MgO (Fm-3m, No. 225), oxygen divacancy, most favourable atomic arrangement for each defect charge by r²SCAN (remark: not checked against measurements) → lowest principal value of the elastic dipole (positive if it expands the crystal) (charge 0) 4.2 eV, middle principal value of the elastic dipole (positive if it expands the crystal) (charge 0) 4.2 eV, highest principal value of the elastic dipole (positive if it expands the crystal) (charge 0) 4.5 eV
As dangling bond (backed by one Al, one Ga and one In) with added OH near the interface of Al2O3 on As-terminated In0.5Ga0.5As(001), interface 2: In0.5Ga0.5As(001)/Al2O3, lower In0.5Ga0.5As face, As termination, 0.8 Å into In0.5Ga0.5As by HISS (remark: one site in one model; the defect moves or rebonds away from this site; the site was built around H, so may be tight; a lower structure may be missing; the passivant doesn't stay bonded at the defect; not checked against measurements) → binding energy (positive if bound) relative to a free OH radical (Fermi level at mid-gap of In0.5Ga0.5As) 3.28 eV
clean molybdenum (110) surface, reaction Mo(NMe2)4 → C8H23MoN4* + H* (by C-H scission; Mo(NMe2)4 = tetrakis(dimethylamido)molybdenum) at a full inhibitor layer of acetylacetone (enol) (bound by Hacac → C5H7O2* + ½ H2; 3.3 per nm²), 1.54 nm² periodic slab, gas held at 10 Pa by transition-state theory on optB88-vdW//r²SCAN+rVV10 (remark: not checked against measurements; an unconfirmed saddle; with estimated vibrations) → Arrhenius activation energy of the reaction from the adsorbed state (250 °C) 2.10 eV, log10 of the rate constant of the reaction from the adsorbed state in s⁻¹ (250 °C) -10.8, log10 of the reaction probability per collision (250 °C) -21.9
non-crystalline In–Ga–Zn oxide with [In]:[Ga]:[Zn] = 1:3:2, O atom (neighbours Ga at 1.89 Å (which has 3 O), Zn at 1.98 Å (4 O), Zn at 2.06 Å (5 O), Zn at 2.08 Å (5 O); 2.72 Å from the defect) at an O vacancy (charge 0; the missing O was bonded to 3 Ga; nearest metals Ga at 1.4 Å, Ga at 1.6 Å, Ga at 3.3 Å, Zn at 3.3 Å and Zn at 3.3 Å) by LAK on r²SCAN geometries (remark: such values missed their lab check; a learned potential made the glass) → quadrupole coupling C_Q of ¹⁷O 3.06 MHz, field-gradient asymmetry η 0.21
amorphous HfO2 bearing 6.7 OH groups per square nanometer, Cl atom (bonded to Hf of the surface) of reacted Si(nPr)Cl3 (split into C3H7Cl2Si (on O) and Cl (on Hf)), θ = 0.84 nm⁻² by r²SCAN on r²SCAN+rVV10 geometries (remark: one small patch, and a learned potential made the glass; other products may be lower) → Bader charge of Cl (ground state) -0.72 e, Bader charge of Cl (with the core hole, counting its charge) 0.04 e, adsorbate's gain of Bader electrons with the core hole (which overstates the charge transfer) 0.19
LaAlO3 with an amorphous structure, reaction La-O + H2O → La-OH + H-O of one molecule with one La-O bond, at one 2.5 Å bond picked for a low transition state, with the attacked La bonded to 6 O, and the leaving O to 1 Al and 3 La at angles of 91°, 111° and 141° to the bond, at the transition state by r²SCAN+rVV10 (remark: a learned potential made the glass; other bonds change too; the attacked bond doesn't fully break) → imaginary wavenumber with the rest of the glass held still 302 cm-1, distance from the attacked La to the leaving O 3.13 Å, distance from the attacked La to the molecule's O 2.51 Å, distance from the molecule's O to the transferred H 1.15 Å, distance from the leaving O to the transferred H 1.32 Å
aqueous [Nb(C4H4O6)(OH)3(H2O)] complex, distorted octahedral, singlet, ligand bound by 1 alcohol O and 1 carboxyl O, protonated at alcohol O and carboxyl O; ligand, in any protonation state: L-tartrate by ωB97M-V/SMD//B3LYP-D4 with no outer waters → intrinsic atomic orbital charge on Nb 1.90 e, intrinsic atomic orbital charge on the L-tartrate ligand -0.98 e, mean intrinsic atomic orbital charge per hydroxide ligand -0.34 e, intrinsic atomic orbital charge on the water ligand 0.10 e, intrinsic atomic orbital charge on the most positive H 0.436 e
isolated Mg atom dissolved in a-SiOₓ of composition x = 1.5, q = 0, average of the lowest-energy sites of the cells by DD-PBE0 on r²SCAN geometries (remark: not checked against measurements; the glass is a bond-switching model; the glass settled further in some cells) → solution energy (against a free Mg atom) -0.40 eV
gas-phase reaction Fe(Me-amd)2 → Fe(Me-amd) + Me-amd, Me-amd: N,N'-dimethylacetamidinato by ωB97M(2)//PBE0-D3(BJ) (remark: not checked against measurements; a ground state's spin is unsure) → bond dissociation enthalpy at 298 K 405.9 kJ/mol
gaseous La(SH)2, name: bis(sulfanyl)lanthanum by ωB97X-D3(BJ) → Hirshfeld charge on the La atom 0.57 e, Hirshfeld charge on each sulfanyl ligand -0.28 e, Hirshfeld spin population on the La atom 0.95, Hirshfeld spin population on each sulfanyl ligand 0.02
α-cristobalite SiO2(101) with 4.9 single silanols per nm², band of the Mo-Cl stretch of Cl bonded to Mo (one mode per cell) at the reacting site after the step O-MoCl4* + H2O + H2O → O-MoCl3(OH)* + HCl + H2O (earlier: MoCl5 binds at O-H and loses Cl as HCl), 1.6 nm² cell by GGA-PBEsol (remark: not checked against measurements; the product may have lower forms; less sure, as it couples to atoms that were held) → infrared intensity (per cell, field normal to the surface) 25 km/mol
diamond(100)(2×1) + 11.9 F/nm², adsorbed on the bare symmetric-dimer surface, reaction F(g) → F(surface), surface area of 1.01 nm² per cell by rev-vdW-DF2//r²SCAN+rVV10 (remark: r2SCAN+rVV10 missed its lab check on metals; r2SCAN+rVV10's magnetism here may be an artefact) → mean reaction energy (from zero up to this coverage) -4.82 eV